DFT results

We ran DFT-HSE06 on NaBa2AcTe4 (P2/m) and found that its computed electronic band gap is 1.8 eV.
When Y3ZnSi3 (Imm2) is calculated with DFT-r2SCAN, the computed electronic band gap is 0.0 eV.
When monoclinic F6 P1 Sb1 (Pm, monoclinic) is calculated with r2SCAN+rVV10, the computed electronic band gap is 5.1 eV.
We ran r2SCAN+rVV10 on monoclinic Pt1 Te6 V2 (C2/m, monoclinic) and found that its computed electronic band gap is 0.0 eV.
When monoclinic Ag3 Sc2 Se6 Y1 (C2/m, monoclinic) is calculated with DFT-HSE06, the computed electronic band gap is 2.1 eV.
When TlYSeS (P-6m2) is calculated with r2SCAN+rVV10, the computed electronic band gap is 1.5 eV.
When orthorhombic Au2 Se4 Sn1 Sr1 (I222, orthorhombic) is calculated with r2SCAN+rVV10, the computed electronic band gap is 0.9 eV.
We ran DFT-HSE06 on tetragonal Eu1 N2 Si1 (I-42d, tetragonal) and found that its computed electronic band gap is 2.6 eV.